{"formula": "4H-silicon carbide", "sg": "No. 186", "case": "substitutional F on the C site complexed with substitutional Sc on the Si site (F_C–Sc_Si), 4H polytype, charge +1, spin 1/2, on the hexagonal site of C and the quasi-cubic site of Si, about Cs symmetry, nucleus: C with 4 Si at 1.86 to 1.90 Å, 1.86 Å from the atom with the most spin, mean of 2 alike", "xc": "DD-PBE0 on HSE06 geometries", "isotropic ¹³C hyperfine coupling constant [MHz]": 5.40, "axial component b of the carbon-13 hyperfine tensor (A∥ = a + 2b) [MHz]": 3.81, "∫(ρ↑ − ρ↓) dV over the atom's Voronoi cell [electrons]": 0.036}
{"formula": "C", "sg": "Fd-3m", "case": "W on C's site, charge -1, spin 1/2, about D2d symmetry, nucleus: C with 4 C at 1.53 to 1.55 Å, 4.38 Å from the atom with the most spin, mean of 4 alike", "xc": "PBEsol on HSE06 geometries", "isotropic ¹³C hyperfine coupling constant [MHz]": 4.99, "axial component b of the carbon-13 hyperfine tensor (A∥ = a + 2b) [MHz]": 0.26, "∫(ρ↑ − ρ↓) dV over the atom's Voronoi cell [electrons]": 0.001}